Computed values

According to hybrid DFT (HSE06), MgPd4Ti (space group Cmmm, No. 65) (on the lattice of MgTiAu4) has a mean density of states in a window of roughly ±0.2 eV centred on EF of 0.440 states/eV per atom.
At the r2SCAN+rVV10 level, Ge2Pb5Sn3 (space group Imm2, No. 44) (+2% biaxial strain in the (010) plane) shows a mean density of states in a window of roughly ±0.2 eV centred on EF of 0.215 states/eV per atom.
At the DFT (PBEsol) level, PbVNO2 (space group P4/mmm) (on the lattice of PbTaNO2) shows a mean density of states in a window of roughly ±0.2 eV centred on EF of 0.394 states/eV per atom and a largest local magnetic moment (spin contribution) of 0.000 μB.
At the SCAN level, 1T-Se2W shows a mean density of states in a window of roughly ±0.2 eV centred on EF of 0.412 states/eV per atom and a mean magnitude of the group velocity on the Fermi surface of 4.097 10⁵ m/s.
At the DFT (r2SCAN) level, V5Se4 (space group I4/m) (+2.25% biaxial strain in the (001) plane, other dimensions held) (remark: doubtful: the average over energy may be far from the value at the Fermi level itself, and can even change the other way) shows a mean density of states in a window of roughly ±0.2 eV centred on EF of 0.721 states/eV per atom.
At the DFT (r2SCAN) level, HfSiZr (space group I4/mmm, No. 139) shows a mean density of states in a window of roughly ±0.2 eV centred on EF of 0.639 states/eV per atom, a polycrystalline shear modulus in the Voigt-Reuss-Hill approximation of 66.19 GPa, a VRH-averaged elastic modulus E of 169.9 GPa, an elastic stiffness coefficient c11 of 175.9 GPa, an elastic stiffness coefficient c12 of 123.2 GPa and an elastic stiffness coefficient c13 of 74.17 GPa.
According to DFT (PBEsol), CuFeS2 (space group I-4, No. 82) (+4.5% uniaxial strain along [001], other dimensions held) has a mean density of states in a window of roughly ±0.2 eV centred on EF of 0.296 states/eV per atom, a largest local magnetic moment (spin contribution) of 2.924 μB and a σ (uniaxial, tension positive) of 4.419 GPa. In experiments on unstrained CuFeS2 (chalcopyrite, I-42d), the ordered moment is 3.9 μB (for Fe).
At the DFT (r2SCAN) level, C5Si3TiV (space group P3m1, No. 156) (on the lattice of TiSi3TaC5) shows a mean density of states in a window of roughly ±0.2 eV centred on EF of 0.231 states/eV per atom, a spin polarisation of the electronic states near the Fermi level of -35.43 % and a largest local magnetic moment (spin contribution) of 0.421 μB.
At the DFT (PBEsol) level, Co4Rh (space group I4/m, No. 87) (at 8 GPa) shows a mean density of states in a window of roughly ±0.2 eV centred on EF of 1.421 states/eV per atom, a spin polarisation of the electronic states near the Fermi level of -33.34 %, a largest local magnetic moment (spin contribution) of 1.632 μB, an E_MCA (positive: easy axis, negative: easy plane) of -0.007 meV/atom, a magneto-crystalline anisotropy energy (MAE) per volume (positive values favour an easy axis) of -0.097 MJ/m³ and a mL (most magnetic element) of 0.070 μB.
At the DFT (r2SCAN) level, Al5Ni3Pt2 (space group P2/m, No. 10) (+2.4% uniaxial strain along [001], other dimensions held) shows a mean density of states in a window of roughly ±0.2 eV centred on EF of 0.343 states/eV per atom, an E_strained − E_unstrained of 6.202 meV/atom and a σ (uniaxial, tension positive) of 6.252 GPa.
At the DFT (r2SCAN) level, Ni7Sn3 (space group C2/m, No. 12) shows a mean density of states in a window of roughly ±0.2 eV centred on EF of 0.533 states/eV per atom.
According to WC, BaBiY (space group I4/mmm, No. 139) has a mean density of states in a window of roughly ±0.2 eV centred on EF of 1.351 states/eV per atom.
At the MN12-L level, BaMoO6Sb (space group P312, No. 149) shows a mean density of states in a window of roughly ±0.2 eV centred on EF of 0.286 states/eV per atom.
According to r2SCAN+D3(BJ), ScTe3 (space group Cmcm, No. 63) has a mean density of states in a window of roughly ±0.2 eV centred on EF of 0.218 states/eV per atom.
At the MS-B86bl level, Ag4Ba2InPb3 (space group P-4m2, No. 115) shows a mean density of states in a window of roughly ±0.2 eV centred on EF of 0.504 states/eV per atom.
At the OFR2 level, BaFe2O5Y (space group P4/mmm, No. 123) (remark: not the ground state) shows a mean density of states in a window of roughly ±0.2 eV centred on EF of 0.429 states/eV per atom, a spin polarisation of the electronic states near the Fermi level of -70.40 % and a largest local magnetic moment (spin contribution) of 3.496 μB.